hydroxylated monoclinic ZrO2(001) with a bridging OH coverage of 7.5 per nm², etch step *Zr + *OH + HF(g) → *Zr-F + H2O(g) (HF turning OH into H2O), A = 1.07 nm² per surface cell by RPBE//r2SCAN+rVV10 (remark: not checked against measurements; other bonds change too) → E_rxn at the best site found, isolated reactants to isolated products -0.59 eV
Ti(CH3)2* + H* → Ti(CH3)* + CH4* step on the (100) surface of TiN with mixed N/Ti termination by RPBE//rev-vdW-DF2 (remark: this method puts whole depositions too far uphill) → reaction energy for separately adsorbed reactants and products 0.12 eV